Computed values

Wulff-shaped particle of rock salt (Fm-3m) ZnO, with water at a chemical potential of -1.0 eV from a free molecule's energy at 0 K, from bulk and surface energies alone; r2SCAN on r2SCAN+rVV10 geometries (remark: the same calculation in r2SCAN+rVV10 missed its lab check; rough under about 2 nm); equivalent sphere diameter below which it is more stable than the wurtzite (P63mc) phase (at that phase's density): 0.50 nm
Wulff-shaped particle of rock salt (Fm-3m) GaN, with water at a chemical potential of -1.5 eV from a free molecule's energy at 0 K, from bulk and surface energies alone; one-shot HSE06 on r2SCAN+rVV10 orbitals and geometries (remark: the same calculation in r2SCAN+rVV10 missed its lab check; rough under about 2 nm); equivalent sphere diameter below which it is more stable than the wurtzite (P63mc) phase (at that phase's density): 1.1 nm